| Compound | Space group | System | Method | Calculated bandgap [eV] |
|---|---|---|---|---|
| CdHgS₂ | P3m1 | (112̄0) facet, 8.3 Å film | r²SCAN+rVV10 | 1.7 |
| Ba₃GaN₃ | - | slab cut parallel to the (0001) plane, about 8 Å thick (on the ordered crystal's own axes), with In for the outermost Ga | DFT-HSE06 | 1.4 |
| MoSTe | - | two-dimensional structure | DFT-HSE06 | 1.5 |
| CoAgSi4 | R-3m | (11-20) surface, 3.8 Å film | DFT-PBE | 0.0 |